formula, symmetry, functional, net magnetic moment μ [μB/atom]
K5Eu3Cl12, P-62m, r2SCAN+rVV10, 0.00
SrMn3As3, P63/m, r²SCAN, 0.00
RbLiTcBr6, P-31c, r2SCAN+rVV10, 0.00
Tl2Mn2Br7, P-1, r2SCAN+U+rVV10, 0.00
Ce3Cu4Sn4, Immm, r²SCAN, 0.00
NaGdSe2, R-3m, r2SCAN+rVV10, 0.00
TiMo3Mn2B4, Amm2, r²SCAN, 0.00
CoRh6Zn, C2/m, r²SCAN, 0.00
Mo3Ni, Cmmm, r²SCAN, 0.02
CoPt6Al, P4/mmm, r²SCAN, 0.44
MgMnSn4, I4/mcm, r²SCAN, 0.00
K2AgCuF6, Fm-3m, r²SCAN, 0.00